compound & space group & case & functional & result \\
\hline
VPd9Zn2 & P4/mmm, tetragonal & v_Pd⁰ (site 3 of 4), periodic cell with 48 atoms & DFT-r2SCAN & mean outward shift of the defect site's first shell of neighbours -0.041 Å; largest shift of a host atom 0.066 Å \\
VIr8 & I4/mmm & neutral Ir vacancy (next to 10 Ir and 2 V), 27-atom cell, V-rich & PET-OMat-S (machine-learned potential) & defect formation energy 2.13 eV \\